[PBE] W2Se3Te, sheet, +1.6% biaxial strain in its plane: hole effective mass (harmonic mean over directions) = 0.432 m0, strain energy E_s = 6.292 meV per atom, avg. in-plane σ_2D (tension > 0) = 1.968 N/m
[SCAN] chalcopyrite AgAlTe2, (001) biaxial strain, ε = +0.75%: hole effective mass (harmonic mean over directions) = 0.288 m0
[LDA] h-BN (remark: doubtful): hole effective mass (harmonic mean over directions) = 0.959 m0
[PBEsol] Ba2SrTi3O9 (P4/mmm), -1.5% uniaxial strain along [100] (remark: doubtful): hole effective mass (harmonic mean over directions) = 1.198 m0